Simulation summary

SnAuCu (No. 139), (100) slab, 8.1 Å thick film by PET-OMat-S (machine-learned potential) → surface energy 0.75 J/m2
CaSrPCl (No. 123) by r²SCAN → hole mass (harmonic mean over directions) 0.238 m_e
palladium, neutral vacancy, 27 atoms/cell by GGA-PBEsol (remark: doubtful) → density of states within about 0.4 eV of the Fermi level 1.564 states/eV per atom
WRuO5 (No. 38), F replacing O (next to 2 Ru and 1 W), x_F = 10% by GGA-PBEsol → density of states within about 0.4 eV of the Fermi level 0.227 states/eV per atom